Simulation summary

Q: What does r²SCAN+rVV10 give for 1L-SnSe2 contacted by TiN(110) (remark: the sheet didn't stay whole)?
A: The unrelaxed W_sep is 4.260 J/m^2, the interfacial spacing is 2.38 Å, the WF of the contact is 3.085 eV and the vacuum level shift on adding the 2D layer is 2.009 eV.

Q: What does r²SCAN+rVV10 give for Co(0001) bonded to SrMoO4(001)?
A: The interfacial separation is 1.54 Å.